DFT results

cubic Ti-Ta-Fe compound TiTaFe2 (Fm-3m)
functional: r²SCAN
Ti 3d electron count per atom (filled states): 2.9
centre of gravity of the occupied Ti 3d states with respect to the Fermi energy: -2.22 eV
Ta 5d electron count per atom (filled states): 4.1
centre of gravity of the occupied Ta 5d states with respect to the Fermi energy: -2.76 eV
Fe 3d electron count per atom (filled states): 6.9
centre of gravity of the occupied Fe 3d states with respect to the Fermi energy: -2.04 eV

monoclinic CsFe2SnCl8 (cesium iron tin chloride) (C2/m)
functional: r²SCAN+U+rVV10
size of the spin moment per iron atom with spin-orbit interaction included: 3.69 μB
spin contribution to the total magnetic moment with SOC: 9.00 μB per formula unit

monoclinic Tl3CuZn2F9 (thallium copper zinc fluoride) (C2/m)
functional: r²SCAN
total magnetic moment per atom: 0.1 Bohr magnetons per atom

triclinic RbMn(CO3)2 (P-1)
functional: r²SCAN+U shifted to the HSE06 gap
589 nm refractive index for polarization 43° off the c-axis: 1.56
589 nm refractive index for polarization 47° off the c-axis: 1.85
RI at 589 nm (vibration direction 21° from a): 2.00

Ti3Cr2Ge3 (P63/mcm)
functional: r²SCAN
smallest chromium–chromium separation d_min: 2.54 Å
distance between the nearest titanium and germanium atoms: 2.56 Å

cubic Sr-Zn compound SrZn13 (Fm-3c)
functional: r²SCAN
Zn 3d electron count per atom (filled states): 10
centre of gravity of the occupied Zn 3d states with respect to the Fermi energy: -8.08 eV

LaAg2BiS4 (P2/m)
functional: r²SCAN
heat of formation: -0.9 eV/atom

trigonal KNaPuCl6 (potassium sodium plutonium chloride) (P-31c)
functional: r²SCAN+rVV10
total magnetic moment per atom: 0.4 Bohr magnetons per atom

orthorhombic Mg-Ag-Sn compound Mg2Ag3Sn2 (Immm)
functional: r²SCAN
product of resistivity and electron mean free path along the least favourable axis: 13.3 ×10⁻¹⁶ Ω m²

monoclinic Th6AsSe2S3 (C2/m)
functional: r²SCAN
L*: 82
colour parameter a*: -2
b* (CIELAB color): 43
CIELAB chroma: 43

LaAg2Sn (Fm-3m)
functional: r²SCAN
L*: 79
colour parameter a*: 3
b* (CIELAB color): 6
CIELAB chroma: 7

monoclinic ErAcPdSe3 (erbium actinium palladium selenide) (P2_1/m)
functional: r²SCAN+rVV10
electron effective mass at 7° from the a axis: 0.28 mₑ
electron effective mass along b: 0.34 mₑ
electron effective mass at 7° from the normal to the ab plane: 2.6 mₑ

Na4Y3BiS8 (R-3m)
functional: r²SCAN shifted to the HSE06 gap+SOC
refractive index n (λ → ∞): 2.38
high-frequency dielectric constant: 5.66
n at 589 nm: 2.55
birefringence in the long-wavelength limit: 0.158
589 nm birefringence: 0.213
Abbe coefficient: 9.5

monoclinic La-Ag-Al compound La2Ag7Al3 (P2/m)
functional: r²SCAN
reflectivity at 450 nm: 46 %
reflectivity at 550 nm: 56 %
reflectivity at 633 nm: 59 %
reflectivity at 650 nm: 60 %

monoclinic SrSc(PO4)2 (C2/m)
functional: HSE06
theoretical energy band gap: 2.0 eV

CsRb2MoF6 (P21/c)
functional: HSE06
largest magnitude of the magnetisation integrated over one Mo-centred atomic sphere: 1.76 μB

SrFe4P12 skutterudite
functional: r²SCAN
L*: 72
colour parameter a*: -2
b* (CIELAB color): -3
CIELAB chroma: 3

tetragonal Ag4As (silver arsenide) (I4/m)
functional: r²SCAN
L*: 81
colour parameter a*: 0.00
b* (CIELAB color): 1
CIELAB chroma: 1

Ta5Nb4Sn2 (P-1)
functional: r²SCAN
mean Ta Bader volume: 18.4 Å^3
mean Nb Bader volume: 17.5 Å^3
mean Sn Bader volume: 22.2 Å^3

tetragonal Rb2TcOCl5 (I4mm)
functional: r²SCAN+rVV10
mean Rb Bader volume: 26.6 Å^3
mean Tc Bader volume: 11.6 Å^3
mean O Bader volume: 18.6 Å^3
mean Cl Bader volume: 29.4 Å^3

tetragonal La-Pt-Ga compound LaPt3Ga4 (P4/mmm)
functional: r²SCAN
La 5d projected DOS at the Fermi level (states/eV per La atom): 0.70
La 4f projected DOS at the Fermi level (states/eV per La atom): 0.11
Pt 5d projected DOS at the Fermi level (states/eV per Pt atom): 0.27
Ga 4s projected DOS at the Fermi level (states/eV per Ga atom): 0.067
Ga 4p projected DOS at the Fermi level (states/eV per Ga atom): 0.39

triclinic GdS2Br2 (P-1)
functional: r²SCAN+rVV10 shifted to the HSE06 gap
refractive index n (λ → ∞): 2.09
high-frequency dielectric constant: 4.37
n at 589 nm: 2.24
birefringence in the long-wavelength limit: 0.252
589 nm birefringence: 0.391
direct absorption edge (α = 1 μm⁻¹): 2.47 eV

cubic Ba-Zn-Al compound Ba12Zn6Al (Im-3)
functional: r²SCAN
mean atomic volume: 42 Å³ per atom

monoclinic Ca-Ru-Ag compound Ca4RuAg (C2/c)
functional: r²SCAN
electric field gradient V_zz at Ru: -9.89 ×10²¹ V/m²
quadrupole asymmetry parameter for ruthenium: 0.15
Ru NQCC (absolute value): 110 MHz
highest nuclear quadrupole resonance frequency of ruthenium: 32.9 MHz
electric field gradient V_zz at Ag: -2.81 ×10²¹ V/m²
quadrupole asymmetry parameter for silver: 0.93

triclinic V7(PO4)6 (P-1)
functional: r²SCAN+U
elastic stiffness constant C11: 330 GPa
elastic stiffness constant C12: 71.7 GPa
elastic stiffness constant C13: 75.1 GPa
elastic stiffness constant C22: 225 GPa
elastic stiffness constant C23: 95.8 GPa
elastic stiffness constant C33: 155 GPa

Sc5Rh4Ga (P4/mmm)
functional: r²SCAN
average Bader charge of Sc: 1.55 e
average Bader charge of Rh: -1.63 e
average Bader charge of Ga: -1.24 e

orthorhombic Y-Rh-Pt compound Y2RhPt (Amm2)
functional: r²SCAN
N(E_F): 0.52 per eV per atom

orthorhombic Y3GeO7 (C222_1)
functional: r²SCAN
m_e*[001]: 3.8 mₑ
electron effective mass along b: 5.6 mₑ
electron effective mass along the a axis: 7.6 mₑ

trigonal Pd-Au compound Pd7Au2 (P-31m)
functional: r²SCAN
free-carrier plasma frequency: 5.69 eV
√⟨v_F²⟩: 4.33 ×10⁵ m/s
ρλ: 8.58 ×10⁻¹⁶ Ω m²
plasma frequency along the direction where it is lowest: 5.66 eV
ω_p,max: 5.71 eV
ρ_0λ along the best axis: 8.42 ×10⁻¹⁶ Ω m²

monoclinic BaAg6Te4 (barium silver telluride) (Cm)
functional: r²SCAN+rVV10
electron effective mass along b: 0.080 mₑ
electron effective mass m* along a direction tilted 6° from the reciprocal axis a*: 0.10 mₑ
electron effective mass along a direction 6° from [001]: 0.21 mₑ

monoclinic BiMoO4Br (C2/m)
functional: r²SCAN
c-axis hole effective mass: 0.60 mₑ

α-NiMoO4 (C2/m)
functional: r²SCAN+U
θ_CW: 15 K